Simulation summary

At the r²SCAN level, HfSeS (P-3m1, No. 164) shows an atomic volume of 25.0 Å3/atom.

According to r²SCAN, Y2RuSi (Amm2, No. 38) has an atomic volume of 21.9 Å3/atom.